- a-Si2N2O with NH2, OH and NH surface densities of 1.7, 3.4 and 3.4 nm⁻², reaction N-H* + BCl3 → N-BCl2* + HCl, 1.18 nm² periodic slab, gas held at 10 Pa: transition-state theory on optB88-vdW//r2SCAN+rVV10 (remark: not checked against measurements; its edge-sharing tetrahedra may be unusually reactive; one patch of a glass that a learned potential made; the adsorbed by-product has given its proton to another atom; the slab has a lower form; with estimated vibrations) Arrhenius activation energy of desorption of the gaseous product (250 °C) 0.53 eV, log10 of the rate constant of desorption of the gaseous product in s⁻¹ (250 °C) 10.9
- individual Sn atom on a free-standing 1H-MoS2 monolayer in which O occupies one S site of the upper S plane: HSE06+rVV10 on r2SCAN+rVV10 geometries (remark: not checked against measurements; assumes that the spin changes freely) barrier to pass through the sheet from where it lands (from above) 5.30 eV, barrier to pass through the sheet from where it lands (from below) 5.11 eV
- gaseous ZnH(iPr)⁺, doublet, cation of: hydrido(isopropyl)zinc: ωB97X-D3(BJ) Zn-H distance (center to ligand) 1.523 Å, Zn-C distance (center to ligand) 2.148 Å, C-Zn-H angle 179 degrees
- KNbO3(001) thin-film capacitor (polar tetragonal P4mm phase) with Co-terminated CoAl(001) electrodes at zero bias (short circuit), ferroelectric thickness 17 cation layers, NbO2 terminal planes, CsCl-structure CoAl contacts strained to match the film, ideally abrupt interfaces, one domain, first layer next to the electrode that P points away from: r2SCAN+rVV10 (remark: not checked against measurements) mean cation Bader charge in cation plane 7 2.87 e, mean cation Bader charge in cation plane 8 0.83 e, mean cation Bader charge in cation plane 9 2.87 e, mean cation Bader charge in cation plane 10 0.83 e, mean cation Bader charge in cation plane 11 2.87 e, mean cation Bader charge in cation plane 12 0.83 e
- aminated m-HfO2(001) (3.8 bridging NH2/nm², 3.8 bridging OH/nm²), etch step *Hf + *OH + HF(g) + HF(g) → *Hf-F + HF(g) + H2O(g) (HF turning OH into H2O, with a second HF as the proton's relay), in-plane supercell area: 1.06 nm2: rev-vdW-DF2//r2SCAN+rVV10 (remark: not checked against measurements; other bonds change too; the surface is metastable, as it has a lower form) reaction energy (from the separated reactants to the separated products) -0.28 eV, reaction energy (from the separated reactants to the adsorbed products, before desorption) -1.97 eV, desorption energy of both gaseous products 1.68 eV
- the aqueous cleavage of the Si-Si bond of SiH2F-SiH3 (a cluster model of silicon) by HF2⁻, 3 further explicit waters, etchant at 1 mol/L, an alternative to the lowest path found, associative path: ωB97M-V/C-PCM//B3LYP-D4 (remark: this method missed its lab check; rough, as a constrained structure stands in for a saddle) Gibbs energy barrier at 25 °C (largest rise from the reactants or any minimum reached first) 73.3 kJ/mol
- Zn-Nb codoped zincblende GaN with 25% and 12.5% of the cations replaced, respectively, relaxed lattice parameters and positions (zero stress), one Ga30Zn12Nb6N48 SQS, no configurational averaging: DFT (PBEsol) (remark: not checked against measurements) energy relative to the wurtzite phase 37.4 meV per formula unit
- WO3(001) (monoclinic, clean surface), ordered monolayer of the phosphonic acid C11H25O4P (R-PO(OH)2 → RPO3H* + H*, R = 11-hydroxyundecyl, H* on a surface anion): r2SCAN+rVV10 on rev-vdW-DF2 geometries (remark: not checked against measurements; a small difference, which magnifies errors; at one density or more, protons moved, so the layer isn't quite the equation's product) reaction energy per added molecule (on going from 1.84 to 3.69 per nm², negative if favourable) -3.0 eV
- Pca2_1 ZrO2:(Y,Ti) with 6.25% Y and 3.12% Ti on the cation sublattice and 1.56% charge-compensating V_O on the O sublattice, zero external stress, single Zr29Y2TiO63 SQS cell, concerted ferroelectric switching by O migration across the cation layers via Pbcm: DFT (PBEsol) (remark: the same calculation in r2SCAN+rVV10 missed its lab check; real films switch at far lower fields) intrinsic coercive field from the path's steepest slope (forward) 14.0 MV/cm, intrinsic coercive field from the path's steepest slope (backward) 15.0 MV/cm
- amorphous Ta2O5 with 4.7 OH per nm², reaction Ru(EtCp)(dmpd) → Ru(EtCp)* + dmpd* (Ru(EtCp)(dmpd) = (2,4-dimethylpentadienyl)(ethylcyclopentadienyl)ruthenium), 1.27 nm² cell: rev-vdW-DF2//r2SCAN+rVV10 (remark: r2SCAN+rVV10 missed its lab check on barriers; a lower path may exist; one patch of a glass that a learned potential made; the slab has a lower form) activation barrier (from the adsorbed state) 2.93 eV, transition-state energy (relative to the separated reactants) 1.70 eV
- Si3Ge (P-4m2) with P on 6.25% of the Ge sites (7.5×10²⁰ cm⁻³), ordered alloy, periodic array of neutral dopants, at the undoped r2SCAN lattice, no spin-orbit coupling: HSE06 on r2SCAN geometries (remark: this method missed its lab check; the sampled k-points may miss some valleys) optical effective mass (undoped host with as many electrons in jellium) 0.428 m_e, unscreened plasma energy (undoped host with as many electrons in jellium) 1.56 eV
- non-crystalline ZrSiO4, reaction Zr-O + H2O → Zr-OH + H-O of one molecule with one Zr-O bond, for cleavage of one 2.09 Å bond selected for a low transition-state energy, where the attacked Zr has 5 O neighbors and the departing O has 3 Zr neighbors, with angles of 98° and 149° to the bond at that O: rev-vdW-DF2 on r2SCAN+rVV10 geometries (remark: the same calculation in r2SCAN+rVV10 missed its lab check on reaction energies; a learned potential made the glass; other bonds change too; the search is unsure in glasses with a metal; the attacked bond doesn't fully break) reaction energy (from the free gas and the empty glass, negative if favourable) -1.07 eV